Simulation summary

## ScLuO3 [P3m1, no. 156]
revPBE results
formation enthalpy: -3.4 eV/atom

## Cs2Se [Pnma, no. 62], started as P21/c
PBE results
remark: doubtful: it includes the strain energy of another functional's geometry
formation enthalpy: -1.1 eV/atom

## YFeO3 [R-3c, no. 167]
LAK results
remark: doubtful: it includes the strain energy of another functional's geometry
formation enthalpy: -2.7 eV/atom

## Ru2CoPtSi8 [P4mm, no. 99]
RPBE results
remark: doubtful: it includes the strain energy of another functional's geometry
formation enthalpy: -0.3 eV/atom

## MnNi6Al [P4/mmm, no. 123]
PET-OMat-S (machine-learned potential) results
formation enthalpy: -0.3 eV/atom

## ZrSi3O8 [P2/m]
PBE results
formation enthalpy: -2.6 eV/atom

## NaHgBr2 [R-3m, no. 166]
r2SCAN results
formation enthalpy: -1.0 eV/atom

## willemite-II Si3N4 [I-43d, no. 220]
LDA results
remark: doubtful: it includes the strain energy of another functional's geometry
formation enthalpy: -1.4 eV/atom
measured: Si3N4 (phase not stated): formation enthalpy = -787.8 kJ/mol (298.15 K)

## MoSeTe [R3m, no. 160]
LDA results
formation enthalpy: -0.5 eV/atom

## Li2MnSnS4 [I-42m, no. 121]
LDA results
formation enthalpy: -0.9 eV/atom

## CoAuAg6In4 [Cm, no. 8]
PBEsol results
formation enthalpy: 0.0 eV/atom

## Ga3Ge2 [P4/mbm, no. 127]
MS2 results
remark: doubtful: it includes the strain energy of another functional's geometry
formation enthalpy: 0.2 eV/atom